{"formula": "amorphous InGaZnO4 with 6.9 OH per nm²", "case": "reaction OH* + EtSH → SEt* + H2O (surface group's replacement), 1.16 nm² cell", "xc": "r2SCAN+rVV10", "remark": "one patch of a glass that a learned potential made; charges from the smooth valence density", "QTAIM charge on the reacting O atom at the transition state [e]": -1.28, "QTAIM charge on the reacting S atom at the transition state [e]": -0.48, "QTAIM charge on the reacting H atom at the transition state [e]": 0.47}
{"formula": "hydroxylated hexagonal La2O3(0001) with a surface OH concentration of 10.0 × 10¹⁴ cm⁻²", "case": "reaction O-H* + O-Zr(NEtMe)3* → (O)2Zr(NEtMe)2* + HNEtMe (later ligand exchange; following O-H* + Zr(NEtMe)4 → O-Zr(NEtMe)3* + HNEtMe; the grafted Zr is bonded to one O and one OH of the surface), 1.20 nm² surface cell", "xc": "r2SCAN+rVV10", "q_Bader of the reacting O atom at the TS [e]": -1.37, "q_Bader of the reacting H atom at the TS [e]": 0.54, "q_Bader of the reacting Zr atom at the TS [e]": 2.56, "q_Bader of the reacting N atom at the TS [e]": -1.21}